Simulation summary

isolated slab with 8 metal-atom layers built from bulk P42/nmc HfO2 in the (100) orientation, indexed with a = 3.6 Å, b = 3.6 Å, c = 5.2 Å, clean slab biaxially strained by -1.5% by r2SCAN+rVV10 (remark: not checked against measurements) => relative energy of the identically strained bulk counterpart (unstrained monoclinic P21/c bulk taken as zero) 143.3 meV per cation